PBEsol run on cubic ZnCr2Te4 in Fd-3m, neutral Zn_Cr, 28-atom host supercell finished: density of states N(E) averaged over approximately EF ± 0.4 eV = 0.284 states/eV per atom, spin polarization P close to the Fermi level = 45.07 %, total spin moment per cell = 20.27 μB, maximum atom-resolved spin moment = 3.010 μB
HSEsol run on PtNiCu2Al6 in P3m1, neutral Cu vacancy (next to 8 Al and 3 Pt), 30-atom cell finished: density of states N(E) averaged over approximately EF ± 0.4 eV = 0.166 states/eV per atom
HSE06 run on tetragonal MoSi7C8 in I-4m2, neutral Va_C (next to 1 Mo and 3 Si), 32-atom host supercell finished: density of states N(E) averaged over approximately EF ± 0.4 eV = 0.076 states/eV per atom, spin polarization P close to the Fermi level = 50.69 %, total spin moment per cell = 3.172 μB, maximum atom-resolved spin moment = 1.070 μB
vdW-DF3-opt2 run on hexagonal CaNi3Al2 in P6/mmm finished: density of states N(E) averaged over approximately EF ± 0.4 eV = 0.447 states/eV per atom